A complex of an O-for-N substitution and a vacant Ga site in hexagonal gallium nitride (charge 0, spin 1, about Cs symmetry, nucleus: Ga with 4 N at 1.92 to 1.95 Å, 1.92 Å from the atom with the most spin, mean of 2 alike, the higher in isotropic coupling's size of 2 such) was studied in DD-PBE0 on HSE06 geometries (remark: the ground state is unsure; the isotropic part lacks core polarization), where its gallium-69 contact hyperfine constant equals -48.7 MHz and its axial hyperfine coupling constant b of ⁶⁹Ga (with A∥ = a + 2b) equals 0.37 MHz.
A complex of a B-for-Si substitution and a Ga-for-Si substitution in low quartz (silica) (charge -1, spin 1/2, about C1 symmetry, nucleus: Ga with 4 O at 1.78 to 1.91 Å, part of the defect, 1.91 Å from the atom with the most spin) was studied in r²SCAN on HSE06 geometries (remark: the isotropic part lacks core polarization; in a test radical the isotropic part was over 25% off the all-electron value), where its gallium-69 contact hyperfine constant equals -81.7 MHz and its axial hyperfine coupling constant b of ⁶⁹Ga (with A∥ = a + 2b) equals 1.92 MHz.
A complex of a native O interstitial and a native O interstitial in monoclinic gallium(III) oxide (charge -1, spin 1/2, about Ci symmetry, nucleus: Ga with 6 O at 1.92 to 2.08 Å, 4.4 Å from the atom with the most spin, mean of 2 alike) was studied in HSE06 hybrid DFT (remark: this charge is never the stable one; the isotropic part lacks core polarization), where its gallium-69 contact hyperfine constant equals 5.68 MHz and its axial hyperfine coupling constant b of ⁶⁹Ga (with A∥ = a + 2b) equals 0.98 MHz.
An arsenic–gallium divacancy in cubic gallium arsenide (charge +1, spin 1/2, about Cs symmetry, nucleus: Ga with 4 As at 2.41 to 2.51 Å, 4.6 Å from the atom with the most spin, mean of 2 alike) was studied in PBEsol on HSE06 geometries (remark: sensitive to the k-mesh; rough, as it's sensitive to the k-mesh; the isotropic part lacks core polarization), where its gallium-69 contact hyperfine constant equals -10.7 MHz and its axial hyperfine coupling constant b of ⁶⁹Ga (with A∥ = a + 2b) equals -0.36 MHz.